DFT (PBEsol) run on interstitial H at the coincidence interface of Si-terminated CoSi2(111) with N-terminated WC-type TaN(0001), one solute atom per 0.86 nm², matched at 7:12 surface cells, rotated by 10.9°, TaN strained by -2.2% and -2.2% (remark: not checked against measurements; an idealized interface, with no sites tried inside the TaN; a lower structure may exist; the clean interface may be only metastable) finished: interstitial segregation energy from bulk CoSi2 at the lowest-energy segregation site (negative if exothermic) = -0.78 eV
r2SCAN on r2SCAN+rVV10 geometries run on 180° domain wall on the (21-30) plane in wurtzite Al0.750Ga0.250N, an IDB* with a kink every 2½ cells, whose step moves those kinks, one random arrangement of 216 sites (remark: not checked against measurements) finished: wall energy = 305 mJ/m²
DFT (PBEsol) run on cerium-doped Hf0.5Zr0.5O2 in the polar Pca2_1 phase, Ce on 12.5% of cation sites, (111) film at 0% biaxial strain, one quasi-random Hf14Zr14Ce4O64 cell, single domain, axis 1 the long one and 3 along the polarization as counted from fluorite (remark: not checked against measurements) finished: clamped-film piezoelectric coefficient d33,f along the film normal = -2.26 pm/V
B2GP-PLYP-D3(BJ)//ωB97X-D3(BJ) run on the gas-phase dissociation SiH2BrI → SiH2I + Br (remark: not checked against measurements) finished: 0 K bond dissociation energy = 3.81 eV
transition-state theory on r2SCAN+rVV10 run on clean (100) surface of TiN, WF6 adsorbed on a full inhibitor layer of acetic acid (bound by AcOH → C2H3O2* + ½ H2; 5.6 per nm²), 1.78 nm² cell, gas at 10 Pa (remark: not checked against measurements; its electronic state is in doubt; the adsorbed precursor is ionized, so this holds only at about one per cell; with estimated vibrations) finished: log10 of the fractional coverage of physisorbed or chemisorbed intact molecules in equilibrium with the gas at 400 °C, not counting reactions = -4.6
r2SCAN ΔSCF run on a-In–Ga–Zn–O with cation ratio In:Ga:Zn = 1:3:6, O atom (neighbours Zn at 1.97 Å (which has 4 O), Zn at 2.01 Å (5 O), Zn at 2.05 Å (5 O), In at 2.10 Å (6 O)), defect-free, quenched sample 1 (remark: not checked against measurements; a learned potential made the glass) finished: EB(O 1s) − ⟨EB(O 1s, defect-free film)⟩ = -0.37 eV
B2GP-PLYP-D3(BJ)//ωB97X-D3(BJ) run on the gas-phase ion-pair formation e⁻ + ZnFBr → ZnBr⁺ + F⁻ + e⁻ (remark: not checked against measurements) finished: thermochemical threshold Eth(0 K) = 10.40 eV
r2SCAN+rVV10 on rescaled rev-vdW-DF2 geometries run on Ni-terminated δ-Ni2Si(100) with P substituted for one Si atom 0.6 Å below the surface, axes b < a < c (remark: the same calculation in rev-vdW-DF2 missed its lab check on pure metals) finished: energy of the impurity at this site relative to the same kind of site 3.5 Å deep (negative means more stable here) = -0.92 eV
DFT (r2SCAN) run on low-density amorphous structure of InGaZnO4 at 5.24 grams per cubic centimetre, O atom (bonded to 2 In and 1 Ga; 2.52 Å from the defect) at an O vacancy (charge 0; the missing O was bonded to 1 In and 2 Zn; nearest metals In at 1.7 Å, Zn at 1.7 Å, Zn at 2.9 Å, Ga at 3.1 Å and Ga at 3.3 Å) (remark: such values missed their lab check; a learned potential made the glass) finished: C_Q(¹⁷O) = 4.58 MHz, quadrupolar asymmetry = 0.67
B2GP-PLYP-D3(BJ)//ωB97X-D3(BJ) run on the gas-phase dissociative ionization e⁻ + MoCp(NO) → Mo(NO) + Cp⁺ + 2 e⁻ (remark: not checked against measurements; a ground state's spin is unsure) finished: thermochemical threshold Eth(0 K) = 12.00 eV
r2SCAN molecular dynamics run on dimerized Si(100) (2×1) with a single F chemisorbed on every dimer atom, one impact of a neutral 15 eV Ar atom, incident along the normal, aimed at a point 0.1 Å from the highest atom, which is F, on a line that passes 0.11 Å from F 1.5 Å above the top and 0.60 Å from Si at the top, slab at 0 K, depths below the host's highest atom, negative above it (remark: the total energy wasn't well conserved; one trajectory, not a mean) finished: potential energy change at 441.6 fs = 7.60 eV, potential energy change at 525.6 fs = 6.81 eV
r2SCAN-D4//ωB97X-D3(BJ) run on gas-phase dissociative ionization e⁻ + GeCl3(dmp) → GeCl3⁺ + dmp + 2 e⁻, dmp: 3-dimethylaminopropyl (remark: not checked against measurements) finished: thermochemical threshold Eth(0 K) = 11.67 eV
rev-vdW-DF2//r2SCAN+rVV10 run on Si0.5Ge0.5(100)-(2×1) with one H on each dimer atom, after exchanging 0.8 H per nm² for Br, reaction H(surface) + HBr(g) → Br(surface) + H2(g), 1.23 nm² cell (remark: r2SCAN+rVV10 missed its lab check on metals; one random arrangement of the alloy) finished: mean reaction energy between zero coverage and this coverage = -0.92 eV
CCSD(T)//PBE0-D3(BJ) run on gas-phase reaction Sn(nPr)Cl3 → SnHCl3 + propene (remark: not checked against measurements) finished: reaction enthalpy ΔHr at T = 298 K = 125.9 kJ/mol
transition-state theory on r2SCAN+rVV10 run on amorphous TiO2 surface bearing 4.1 OH groups per nm², reaction O-H* + Ru(C6H6)(chd) → O-Ru(chd)(C6H6·H)* (Ru(C6H6)(chd) = (benzene)(1,3-cyclohexadiene)ruthenium), 1.46 nm² cell, gas at 10 Pa (remark: this method missed its lab check on sticking probabilities; a lower path may exist; one patch of a glass that a learned potential made; the product can fall back, so it assumes a further step that takes 1 s; with estimated vibrations) finished: log10 of the net rate per site in s⁻¹ at 150 °C, ignoring competing reactions = -6.0, log10 of the net rate per site in s⁻¹ at 250 °C, ignoring competing reactions = -7.6, log10 of the net rate per site in s⁻¹ at 350 °C, ignoring competing reactions = -8.9, log10 of the net rate per site in s⁻¹ at 450 °C, ignoring competing reactions = -9.8
DD-r2SCAN run on cubic boron nitride, V_B–V_N pair, in its lowest form at each charge (remark: not checked against measurements) finished: ε(−/2−) − Ev = 3.26 eV, pressure coefficient of the (-1/-2) transition level relative to the valence band maximum = 5 meV/GPa, pressure dependence of the (-1/-2) level depth below EC, d(EC − ET)/dP = -1 meV/GPa
r2SCAN+rVV10 + spin-orbit coupling run on substitutional defect (N2)_Te in an unsupported 2H-MoTe2 monolayer (remark: such values missed their lab check) finished: ε(2+/+) − Ev = -0.41 eV, Ec − ε(2+/+) = 1.45 eV, absolute (+2/+1) transition level (vacuum level = 0) = -5.36 eV, ε(+/0) − Ev = 0.17 eV, Ec − ε(+/0) = 0.87 eV, absolute (+1/0) transition level (vacuum level = 0) = -4.78 eV
PBEsol + Boltzmann transport with a constant mean free path run on LaMg2Ni in Cmcm, r2SCAN structure, axes a < c < b (remark: not checked against measurements) finished: transverse Lorentz-force magnetoresistance Δρ/ρ (mean over three axes, B × MFP = 100 T nm) = 3.4 %, transverse Lorentz-force magnetoresistance Δρ/ρ (mean over three axes, B × MFP = 1000 T nm) = 81 %, longitudinal orbital MR (three-axis average, field × mean free path = 100 T nm) = 1.8 %, longitudinal orbital MR (three-axis average, field × mean free path = 1000 T nm) = 33 %
rev-vdW-DF2//r2SCAN+rVV10 run on SiH3(NiPr2)(ads) on a-SiO2, OH site density 4.1 /nm², coverage 0.69 per nm², reacted: split into SiC6H16N (on O) and H (on Si), 1 Si-H bond opened (remark: the same calculation in r2SCAN+rVV10 missed its lab check; one small patch, and a learned potential made the glass; the surface is metastable, as it has a lower form; other products may be lower) finished: reactive adsorption energy E_ads vs. gas-phase adsorbate (more negative = stronger binding) = -1.61 eV
optB88-vdW//r2SCAN+rVV10 run on a-Si2N2O with NH2, OH and NH surface densities of 1.7, 3.4 and 3.4 nm⁻², reaction N-H* + PH3 → N-PH2* + H2, 1.18 nm² cell (remark: r2SCAN+rVV10 missed its lab check on barriers; its edge-sharing tetrahedra may be unusually reactive; one patch of a glass that a learned potential made; the slab has a lower form) finished: ETS − EIS, with the adsorbed state as initial state (IS) = 2.27 eV, apparent activation energy relative to the separated reactants = 1.88 eV
DFT (PBEsol) run on P42/nmc tetragonal Hf0.5Zr0.5O2, Mg on 3.12% of cation sites, compensating O vacancies on 1.56% of O sites, clamped to the polar phase's (111) plane at 0% biaxial strain, in its own lowest orientation, one quasi-random Zr16Hf15MgO63 cell (remark: not checked against measurements) finished: shortest axis of the pseudocubic unit cell = 5.055 angstrom, intermediate pseudocubic lattice parameter = 5.059 angstrom, length of the longest pseudocubic cell edge = 5.168 angstrom
r2SCAN+rVV10//rev-vdW-DF2 run on I atom transfer from adsorbed Al(C2H5)I2 to the Al-terminated Al3Ti(110) surface, leaving Al(C2H5)I* (remark: the same calculation in rev-vdW-DF2 missed its lab check) finished: activation energy (Ea) relative to the adsorbed reactant state = 0.03 eV, TS energy vs. gas-phase reactant = -2.12 eV
r2SCAN + T-matrix and Boltzmann transport run on zinc-blende AlP in F-43m, vacancy on P's site, charge +3, no free-carrier scattering (remark: this method missed its lab check on dopants that give free carriers; the defect's scattering is probably a little low; a lower structure may have been missed; this charge state may not be the stable one) finished: n_defect for a 10% reduction in κL at 300 K = 3.4e+18 cm^-3, n_defect for a 50% reduction in κL at 300 K = 4.2e+19 cm^-3
B2GP-PLYP-D3(BJ)//ωB97X-D3(BJ) run on gas-phase dissociative ionization e⁻ + InCl2(dmae) → InCl2⁺ + dmae + 2 e⁻, dmae: 2-dimethylaminoethoxo (remark: not checked against measurements) finished: thermochemical threshold Eth(0 K) = 12.31 eV
ωB97M-V/SMD//B3LYP-D4 with 12 explicit outer waters plus a DLPNO-CCSD(T) correction found without them run on formation of [Zn(C3H6NO2)(H2O)4]⁺ from [Zn(H2O)6]²⁺ and C3H6NO2⁻ with release of 2 H2O in aqueous solution, ligand, in any protonation state: β-alaninate (remark: the same calculation in ωB97M-V/SMD missed its lab check; the method's mean absolute error on like measurements is 2.3 log units) finished: lg K for complex formation at 25 °C = 6.9
r2SCAN+rVV10 run on free-standing (101)-oriented film of polar orthorhombic HfO2 (Pmn21, 5 cation layers thick), indexed on a 3.4 × 5.1 × 3.8 Å cell, bare, faces named by its polarization as cut (remark: not checked against measurements; the film left that phase as it relaxed, and what it became depends on the search) finished: surface excess stress per side of the slab, parallel to the 5.09 Å cell axis (negative if compressive) = 2.15 N/m, excess stress per surface transverse to the 5.09 Å cell edge (positive values tensile) = 2.84 N/m, magnitude of the excess shear stress per face along the 5.09 Å cell edge = 0.71 N/m
DFT (PBEsol) run on Ni adatom on Al/Ni-terminated D513 Ni2Al3(11-20), ideal cut (remark: not checked against measurements; this ideal face wouldn't be stable in equilibrium) finished: effective formation energy, measured from the perfectly stoichiometric bulk crystal at 300 °C = 0.32 eV
r2SCAN-D4//ωB97X-D3(BJ) run on gas-phase ion-pair formation e⁻ + SiMe2(NHtBu) → SiMe2⁻ + NHtBu⁺ (rearranged) + e⁻ (remark: not checked against measurements) finished: thermochemical threshold Eth(0 K) = 7.66 eV
hybrid DFT (HSE06) run on alpha-Al2O3 in R-3c, Gd on Al's site (remark: a charge may not be stable) finished: zero-phonon line for electron capture in charge state +1 = 7.63 eV, Franck-Condon shift dFC for capture of an electron by a center of charge +1 = 1.62 eV, mean phonon energy Eph for capture of an electron by the +1 charge state = 83 meV, lower bound on the electron–phonon coupling strength (Huang–Rhys S) for electron capture at defect charge +1 = 19.4, classical nonradiative multiphonon (NMP) barrier for electron capture in charge state +1 = 5.59 eV, emission maximum assuming radiative electron capture by a center of charge +1 = 6.02 eV
DFT (LDA) run on polar orthorhombic (Pca21) HfO2 with In on 6.25% of the cation sites and compensating vacancies on 1.56% of the O sites, (001) film at -2% biaxial strain, one quasi-random Hf30In2O63 cell, single domain, axis 1 the long one and 3 along the polarization as counted from fluorite (remark: not checked against measurements) finished: piezoelectric constant e33 = -0.77 C/m2, piezoelectric constant e31 = -0.65 C/m2, piezoelectric constant e32 = -1.24 C/m2, piezoelectric constant e15 = 0.09 C/m2, piezoelectric constant e24 = 0.80 C/m2
hybrid DFT (HSE06) run on V_O near the a-Al2O3/a-InGaZnO4 interface, 3.9 Å into the amorphous InGaZnO4 from interface 2, at a site bonded to 3 Ga + 1 Zn (remark: one site in one model; one charge is only metastable; the glass itself may hold the carrier; an unsure charge correction; this method missed its lab check; includes rebonding) finished: vertical charge transition level above the VBM of amorphous InGaZnO4 (charge 0 → +1) = 1.49 eV, energy gained by relaxing the defect in charge state +1 from the geometry of charge state 0 = 1.18 eV, mass-weighted structural difference between the equilibrium geometries in charge states +1 and 0 = 5.5 amu^½ Å
rev-vdW-DF2 run on ZnF* on Ir(111) (remark: this method missed its lab check) finished: formation energy with Zn(s), HF(g) and H2(g) as reference states = -1.13 eV